{"compound": "Pd5In2Ge", "space_group": "Pbam, #55", "method": "HSE06", "computed bandgap [eV]": 0.00}
{"compound": "CaRu2C2", "space_group": "I4/mmm, #139", "method": "PBEsol", "computed bandgap [eV]": 0.00}
{"compound": "Pt2Cu", "space_group": "P63/mmc, #194", "method": "HSE06", "computed bandgap [eV]": 0.00}
{"compound": "LaScIn", "space_group": "P4/nmm, #129", "method": "r2SCAN+SOC", "computed bandgap [eV]": 0.00}